Within HSE06-D3(BJ)//r2SCAN+rVV10 with a ωB97M-V cluster correction, the reaction O-Ge(OMe)3* + Se(SiMe3)2 → O-Ge(OMe)2(Se(SiMe3))* + SiMe3(OMe) (ligand swap with a co-reactant; following O-H* + Ge(OMe)4 → O-Ge(OMe)3* + MeOH; the grafted Ge is bonded to one O of the surface) on (101) face of α-cristobalite (SiO2) bearing 4.9 single silanols (≡Si–OH) per square nanometre (computational cell spanning 1.63 nm^2) (remark: not checked against measurements) is found to have an adsorption energy E_ads of the reactant (negative = exothermic) of -0.74 eV, a reaction energy after byproduct desorption, relative to the separated reactants of -1.00 eV, a net energy change for adsorption plus surface reaction, starting from separated reactants and excluding product desorption of -1.52 eV and a desorption energy of the gas-phase product of 0.53 eV. Within rev-vdW-DF2//r2SCAN+rVV10, the reaction Ge-H* + TiCl4 → Ge-Cl* + TiHCl3 (ligand's swap with surface hydrogen) on Ge(100)-(2×1), with one H on each dimer atom (1.28 nm² cell) (remark: not checked against measurements) is found to have an E_ads before reaction (negative = bound) of -0.35 eV, a net reaction energy including product desorption, from separated reactants to separated products of 1.09 eV, an E_rxn with the gaseous product still adsorbed, relative to the separated reactants of 0.61 eV and a desorption energy of the gaseous product of 0.48 eV.